Ta at the Σ11 (113)[1-10] symmetric tilt grain boundary in fcc Cu, substituting for Cu, 3.14 solute atoms per nm² | PBEsol + Landauer transport (remark: the same calculation in r2SCAN missed its lab check on pure metals' clean boundaries; may not be converged) | solute-induced increase in specific grain boundary resistance: 0.835 fΩ m² | area-normalized resistance: 0.900 fΩ m² | average reflection probability R: 50.5 % | area-normalized Landauer conductance: 0.5618 ×10¹⁵ S/m²
Cl at the Σ13 (510)[001] symmetric tilt grain boundary in bcc Mo, substituting for Mo, 3.95 solute atoms per nm² | r²SCAN + Landauer transport (remark: this method missed its lab check on pure metals' clean boundaries; may not be converged) | solute-induced increase in specific grain boundary resistance: 0.671 fΩ m² | area-normalized resistance: 1.26 fΩ m² | average reflection probability R: 60.9 % | area-normalized Landauer conductance: 0.4832 ×10¹⁵ S/m²
H incorporated interstitially at a (111) twin boundary (TB) in MnP-type NiSi, 2.63 solute atoms per nm² | PBEsol + Landauer transport (remark: the same calculation in r2SCAN missed its lab check on pure metals' clean boundaries; may not be converged) | solute-induced increase in specific grain boundary resistance: 0.090 fΩ m² | area-normalized resistance: 1.56 fΩ m² | average reflection probability R: 49.3 % | area-normalized Landauer conductance: 0.3150 ×10¹⁵ S/m²
substitutional Al on Ru sites at the Σ3 (112)[1-10] STGB in CsCl-structured RuAl, 2.29 solute atoms per nm² | PBEsol + Landauer transport (remark: the same calculation in r2SCAN missed its lab check on pure metals' clean boundaries; the solute changed the boundary's structure; may not be converged) | solute-induced increase in specific grain boundary resistance: 0.514 fΩ m² | area-normalized resistance: 1.14 fΩ m² | average reflection probability R: 60.8 % | area-normalized Landauer conductance: 0.5353 ×10¹⁵ S/m²
substitutional Al on Cu sites at the θ-CuAl2 (101)[010] symmetric tilt boundary, 1.08 solute atoms per nm² | r²SCAN + Landauer transport (remark: this method missed its lab check on pure metals' clean boundaries; a lower structure of the clean boundary exists; the solute hardly binds there; the solute's site lies off the boundary plane; may not be converged) | solute-induced increase in specific grain boundary resistance: 0.034 fΩ m² | area-normalized resistance: 0.703 fΩ m² | average reflection probability R: 40.7 % | area-normalized Landauer conductance: 0.5789 ×10¹⁵ S/m²
Ta guest atoms at the symmetric (10-12)[1-210] tilt boundary of hcp Ru, substituting for Ru, 1.46 solute atoms per nm² | r²SCAN + Landauer transport (remark: this method missed its lab check on pure metals' clean boundaries; may not be converged) | solute-induced increase in specific grain boundary resistance: 0.006 fΩ m² | area-normalized resistance: 0.550 fΩ m² | average reflection probability R: 49.0 % | area-normalized Landauer conductance: 0.8898 ×10¹⁵ S/m²
Si substituting for Ti at the asymmetric 82° grain boundary (-1 3 -2)/(-1 0 1) in C54 TiSi2, lowest arrangement found, 4.97 antisite atoms per nm², with a the shortest axis and c the longest | r²SCAN + Landauer transport (remark: this method missed its lab check on pure metals' clean boundaries; includes any change in the boundary's own structure) | solute-induced increase in specific grain boundary resistance: 0.53 fΩ m²
Co at the Σ3 (111)[1-10] symmetric tilt grain boundary in bcc W, interstitial, 1.44 solute atoms per nm² | r²SCAN + Landauer transport (remark: this method missed its lab check on pure metals' clean boundaries; may not be converged) | solute-induced increase in specific grain boundary resistance: -0.28 fΩ m² | area-normalized resistance: 1.19 fΩ m² | average reflection probability R: 50.2 % | area-normalized Landauer conductance: 0.4207 ×10¹⁵ S/m²
C at the asymmetric 52.2° grain boundary (3 -4 0)/(2 -11 10) (Σ75) in fcc Ir, lowest arrangement found, 1.8 solute atoms per nm² | LAK + Landauer transport (remark: the same calculation in r2SCAN missed its lab check on pure metals' clean boundaries) | solute-induced increase in specific grain boundary resistance: 0.023 fΩ m² | area-normalized resistance: 0.639 fΩ m² | average electron reflection coefficient, incident from the (3 -4 0) grain: 56.3 % | average electron reflection coefficient, incident from the (2 -11 10) grain: 55.6 % | area-normalized Landauer conductance: 0.8761 ×10¹⁵ S/m²
F (interstitial) at a grain boundary in NiAl (CsCl prototype, symmetric tilt, Σ5 (210)[001]), 2.73 solute atoms per nm² | PBEsol + Landauer transport (remark: the same calculation in r2SCAN missed its lab check on pure metals' clean boundaries; the solute changed the boundary's structure; may not be converged) | solute-induced increase in specific grain boundary resistance: 0.363 fΩ m² | area-normalized resistance: 1.15 fΩ m² | average reflection probability R: 54.0 % | area-normalized Landauer conductance: 0.4709 ×10¹⁵ S/m²
H at the Σ5 (001) twist grain boundary in fcc Rh, interstitial, 2.77 solute atoms per nm² | LAK + Landauer transport (remark: the same calculation in r2SCAN missed its lab check on pure metals' clean boundaries; may not be converged) | solute-induced increase in specific grain boundary resistance: 0.020 fΩ m² | area-normalized resistance: 0.396 fΩ m² | average reflection probability R: 48.7 % | area-normalized Landauer conductance: 1.231 ×10¹⁵ S/m²
Cl substituting for Al at the Σ11 (113)[1-10] symmetric tilt grain boundary in L12 Al3Sc, 1.81 solute atoms per nm² | r²SCAN + Landauer transport (remark: this method missed its lab check on pure metals' clean boundaries; may not be converged) | solute-induced increase in specific grain boundary resistance: -0.14 fΩ m² | area-normalized resistance: 1.59 fΩ m² | average reflection probability R: 47.7 % | area-normalized Landauer conductance: 0.2994 ×10¹⁵ S/m²